Calculated properties

crystal & system & functional & remark & result \\
\hline
hydroxylated monoclinic HfO$_2$ ($\bar{1}$11) facet with 2.3 terminal OH and 2.3 μ-OH groups per nm² & O atom (bonded to C, and to Hf of the surface; O-C 1.17 Å, O-surface Hf 2.49 Å; one of 2 alike) of intact adsorbed W(CO)6, adsorbed at an areal density of 0.76/nm² & PBEsol ΔSCF on r²SCAN+rVV10 geometries & its lab check passed, but had no case like this; a bond of the surface opens & O 1s core-level binding energy (CLBE, from the surface's pre-adsorption vacuum level, aligned to one measured peak) 538.12 eV; oxygen 1s core-electron binding energy shift (ΔCEBE) from the same level in the substrate 2.77 eV \\
silanol-terminated SiO$_2$ (α-cristobalite, (101) face) with 4.9 single ≡Si–OH sites per nm² & surface O atom (bonded to Si, and to Al of the adsorbate; 0.3 Å below the adsorbate-free surface's top heavy atom) beside the adsorbed product of the step O-AlMe2* + NH3 → O-AlMe(NH2)* + CH4 (earlier: AlMe3 monomer binds at O-H and loses Me as CH4), adsorbed at an areal density of 0.61/nm² & r²SCAN ΔSCF on r²SCAN+rVV10 geometries & its lab check passed, but had no case like this; the product may have lower forms & O 1s core-level binding energy (CLBE, from the surface's pre-adsorption vacuum level, aligned to one measured peak) 536.72 eV; oxygen 1s core-electron binding energy shift (ΔCEBE) from the same level in the substrate -1.26 eV; initial-state part of BE(O 1s) − BE(substrate O 1s) -1.18 eV; O 1s final-state shift vs. the substrate line -0.08 eV \\